{"compound": "K3Ni2F7", "space_group": "I4/mmm", "method": "r²SCAN linear response, Monte Carlo", "antiferromagnetic ordering temperature T_N from linear-response exchange parameters [K]": 180}
{"compound": "Cu₃Fe₂Te₂O₁₂", "space_group": "P1, triclinic", "method": "r2SCAN meta-GGA", "density [g/cm³]": 6.15, "formation energy ΔE_cp relative to the most competing phases [meV per atom]": 89, "cohesion energy [eV atom⁻¹]": 4.19}
{"compound": "Mg₈Zr₂As₃Se₇", "space_group": "R3m, rhombohedral", "system": "spin-paired calculation", "method": "r²SCAN+rVV10", "enthalpy of formation [eV atom⁻¹]": -1.4}
{"compound": "copper diselenite (CuSe₂O₅)", "space_group": "C2/c, monoclinic", "method": "r2SCAN meta-GGA", "calculated band gap [eV]": 1.6}
{"compound": "CrTiSbO₆", "space_group": "P4₂nm, tetragonal", "method": "r2SCAN meta-GGA", "density [g/cm³]": 5.49, "formation energy ΔE_cp relative to the most competing phases [meV per atom]": 5, "cohesion energy [eV atom⁻¹]": 5.49}
{"compound": "LuMgBC₂", "space_group": "Cm, monoclinic", "method": "r2SCAN meta-GGA", "enthalpy of formation [eV atom⁻¹]": -0.2}
{"compound": "CsZnSb", "space_group": "P4/nmm, tetragonal", "method": "r2SCAN meta-GGA", "net spin moment [μ_B/atom]": 0.0}
{"compound": "KAu₃S₂", "space_group": "R3̄m, rhombohedral", "method": "r²SCAN+rVV10", "net spin moment [μ_B/atom]": 0.0}